Computed values

* reaction Si(CH3)(OCH(CH2N(CH3)2)(CH3))* → dmap* + SiCH3* on Cu(111), dmap: 1-dimethylamino-2-propoxide: harmonic transition-state theory on rev-vdW-DF2 (remark: this method missed its lab check on barriers) base-10 logarithm of the forward reaction rate constant in s⁻¹ at 200 °C -0.6, base-10 logarithm of the forward reaction rate constant in s⁻¹ at 300 °C 1.7, base-10 logarithm of the forward reaction rate constant in s⁻¹ at 400 °C 3.4, log10 of the backward rate constant in site⁻¹ s⁻¹ at 300 °C and unit coverages 7.5